First-principles data

LuSi (Cmcm, #63), stoichiometric compound
functional: RPBE + transition-state theory with r²SCAN vibrations
remark: the same calculation in r2SCAN missed its lab check on diffusion in compounds; a lower path may exist
Arrhenius activation energy at 300 °C of the net-transport (not tracer) diffusivity of Lu (along a): 3.95 eV
log10 of the net-transport (not tracer) diffusivity of Lu in cm²/s at 100 °C (along a): -54.0
log10 of the net-transport (not tracer) diffusivity of Lu in cm²/s at 300 °C (along a): -35.3
log10 of the net-transport (not tracer) diffusivity of Lu in cm²/s at 400 °C (along a): -30.2

amorphous oxide with a metal composition of In:Ga:Zn = 1:1:4, Ga atom (bonded to 4 O; 3.10 Å from the defect) at interstitial H (charge +1; as a hydroxyl; nearest metals Zn at 2.5 Å, Zn at 2.5 Å, In at 2.6 Å, Zn at 2.7 Å and In at 2.7 Å)
functional: HSE06 on r²SCAN geometries
remark: such values missed their lab check; a learned potential made the glass; includes a lasting rearrangement of the glass
quadrupole coupling C_Q of ⁷¹Ga: 10.1 MHz

Ir(111) at zero adsorbate coverage, etch step SF6(g) → 3 F (each on 1 Ir) + SF3 (near the surface, with no covalent bond to it), where the SF3 is held as a cation (SF6 breaking its S-F bond), periodic surface cell, 1.02 nm² in area
functional: transition-state theory on RPBE//r²SCAN+rVV10
remark: not checked against measurements; a structure isn't fully relaxed
log10 of the rate of crossing the barrier in s⁻¹ (from the gas at 1 Torr, per free site, 25 °C): -13.9
log10 of the rate of crossing the barrier in s⁻¹ (from the gas at 1 Torr, per free site, 250 °C): -6.1
log10 of the rate of crossing the barrier in s⁻¹ (from the gas at 1 Torr, per free site, 600 °C): -1.7

CoIn3 (P42/mnm), r2SCAN structure
functional: r²SCAN+SOC + Boltzmann transport with a constant relaxation time
remark: the same calculation in r2SCAN missed its lab check on Hall coefficients for a constant mean free path; the mean Hall coefficient's sign depends on the scattering that is assumed
ordinary weak-field Hall coefficient at 295 K (negative if electron-like) (field along a): -0.973 ×10⁻¹⁰ m³/C
ordinary weak-field Hall coefficient at 295 K (negative if electron-like) (field along c): -13.5 ×10⁻¹⁰ m³/C
ordinary weak-field Hall coefficient at 295 K (negative if electron-like) (averaged over directions): -5.15 ×10⁻¹⁰ m³/C

alpha-Al$_{2}$O$_{3}$ (R-3c, #167), Ir interstitial, defect charge of -1
functional: r2SCAN
Bader charge of O (one atom 1.0 Å from the defect's centre): -1.44 e
Bader charge of Al (one atom 1.8 Å from the defect's centre): 2.44 e
Bader charge of Al (mean over 2 atoms 2.1 Å from the defect's centre): 2.48 e
Bader charge of Al (one atom 2.5 Å from the defect's centre): 2.43 e
Bader charge of O (one atom 2.6 Å from the defect's centre): -1.68 e
Bader charge of O (mean over 2 atoms 2.7 Å from the defect's centre): -1.67 e

β-Si3N4 (P63/m), Mg on Si's site next to a vacancy of N, charge -1, Cs symmetry, local vibrational mode: the 2nd highest of 2, mostly of atoms other than the defect's Mg
functional: HSE06 at r²SCAN's lattice
remark: may lie within the host's longitudinal optical band
harmonic wavenumber: 1185 cm-1

initially adsorbate-free monoclinic HfO$_{2}$(-111) after uptake of 0.8 HBr per nm², reaction HBr(g) → HBr(surface, split or whole), periodic surface cell, 1.31 nm² in area
functional: rev-vdW-DF2//r²SCAN+rVV10
remark: not checked against measurements
mean reaction energy (from zero up to this coverage): -1.98 eV

monoclinic (P21/c) HfO2 with La on 6.25% of the cation sites, compensating vacancies on 1.56% of the O sites and uncompensated vacancies on 3.12% of the O sites, stress-free, one quasi-random Hf30La2O61 cell
functional: HSE06
remark: not checked against measurements
shortest edge of the pseudocubic cell: 5.135 Å
middle edge of the pseudocubic cell: 5.205 Å
longest edge of the pseudocubic cell: 5.304 Å